{"formula": "TaNbSe4", "sg": "C2/m", "xc": "r2SCAN+rVV10", "luminous transmittance of a 10 nm thick film [%]": 59}
{"formula": "Nb2P4O15", "sg": "P21", "case": "W on Nb's site, site 2a at 0.22 0.98 0.9", "xc": "r2SCAN with HSE06 band edges", "remark": "further charges may be stable", "charge-state transition level (+1/0) referenced to the VBM [eV]": 3.66, "charge-state transition level (+1/0) under the CBM [eV]": 1.68}
{"formula": "Cu2B2Se3S", "sg": "C2", "xc": "GW (G₀W₀@r2SCAN)", "computed band gap [eV]": 2.51}
{"formula": "wurtzite-stannite Cu2HgGeS4", "sg": "Pmn2_1", "experiment": "band gap = 1.6 eV (high-temperature orthorhombic)", "xc": "GW (G₀W₀@r2SCAN)", "computed minimum vertical gap between the valence and conduction bands [eV]": 1.01, "computed electronic band gap E_g with SOC included [eV]": 1.00, "computed lowest direct energy gap with spin–orbit effects [eV]": 1.00}
{"formula": "KAuHfTe3", "sg": "P2_1/m", "xc": "r2SCAN+rVV10", "magnitude of the Au quadrupole coupling constant [MHz]": 64.5, "highest-frequency Au NQR line [MHz]": 34.5, "EFG asymmetry parameter η at the Hf site": 0.18}
{"formula": "MgZn4S5", "sg": "P3m1", "case": "p-type carriers", "xc": "r2SCAN + spin-orbit coupling", "thermopower S with 1e+18 carriers/cm³ at 600 K [uV/K]": 634, "thermopower S with 1e+19 carriers/cm³ at 600 K [uV/K]": 436, "thermopower S with 1e+20 carriers/cm³ at 600 K [uV/K]": 248, "thermopower S with 1e+21 carriers/cm³ at 600 K [uV/K]": 103}
{"formula": "BeS", "sg": "P6_3mc", "case": "p-type carriers", "xc": "HSE06 + spin-orbit coupling", "thermopower S with 1e+18 carriers/cm³ at 900 K [uV/K]": 717, "thermopower S with 1e+19 carriers/cm³ at 900 K [uV/K]": 519, "thermopower S with 1e+20 carriers/cm³ at 900 K [uV/K]": 325, "thermopower S with 1e+21 carriers/cm³ at 900 K [uV/K]": 153}
{"formula": "PtAu2Ga6", "sg": "Immm", "case": "197Au Mössbauer spectrum", "xc": "r²SCAN", "electric quadrupole splitting at the gold nucleus [mm/s]": -0.12, "zz component of the Au electric-field-gradient tensor in its principal axis system [×10²¹ V/m²]": -0.98, "EFG asymmetry parameter η at the Au site": 0.87}
{"formula": "Sc4TaCo5", "sg": "P4/mmm", "xc": "r2SCAN + spin-orbit coupling", "MAE per unit volume [MJ/m³]": -0.15, "E_MAE [meV per magnetic atom]": -0.030}
{"formula": "C10H4I2", "sg": "P2_1/c", "xc": "r2SCAN+rVV10", "average partial charge on hydrogen by Bader partitioning [e]": 0.05}
{"formula": "CuMg14AlO16", "sg": "Pmmm", "xc": "r2SCAN + spin-orbit coupling", "remark": "The undoped crystal's own electrons and holes change the coefficient by 10 μV/K or more up to 10¹⁸ per cm³ at 900 K, and the second set's often at heavier doping and lower temperature too. Those values hang on the gap, and on giving electrons and holes the same relaxation time. r2SCAN usually makes a gap too narrow. HSE06 gives these bands a gap of 2.64 eV", "thermopower of the undoped material at 600 K assuming DOS-proportional scattering [uV/K]": -1009}
{"formula": "Co2Rh2Pt", "sg": "C2/m", "xc": "r2SCAN + spin-orbit coupling", "MAE per unit volume [MJ/m³]": 7.00, "E_MAE [meV per magnetic atom]": 1.4, "μ₀H_K [T]": 16, "dimensionless magnetic hardness (κ)": 2.74, "theoretical maximum energy product [kJ/m³]": 234}